IrRh2In4, (10-11) film, about 8 Å thick (on the ordered crystal's own axes), with Ga for the outermost In; HSE; DOS within ~0.2 eV of E<sub>F</sub> 0.380 states/eV per atom
Nb<sub>2</sub>Mo<sub>3</sub> in R-3m, neutral interstitial boron (B<sub>i</sub>), 35-atom supercell; HSE; DOS within ~0.4 eV of E<sub>F</sub> 0.442 states/eV per atom
Hf2TiC2 in C2/m; GGA-PBEsol (remark: without LO-TO splitting); highest-frequency Γ mode without LO–TO splitting 651 1/cm
LaCoH<sub>6</sub> in R-3m, substitutional barium on the lanthanum site (Ba<sub>La</sub>), 1 out of 4; rMGGAC; net magnetic moment of the simulation cell (spin only) 1 μB; largest single-site spin moment (m<sub>max</sub>) 0.386 μB